First-principles data

barbosalite (Fe3(PO4)2(OH)2) by r2SCAN+U -> P a-axis RMS displacement at 298 K 0.062 Å, root-mean-square displacement of phosphorus atoms along b at 298 K 0.066 Å, 298 K rms displacement ⟨u_c²⟩^(1/2) of phosphorus atoms 0.071 Å, O a-axis RMS displacement at 298 K 0.087 Å, root-mean-square displacement of oxygen atoms along b at 298 K 0.095 Å, 298 K rms displacement ⟨u_c²⟩^(1/2) of oxygen atoms 0.099 Å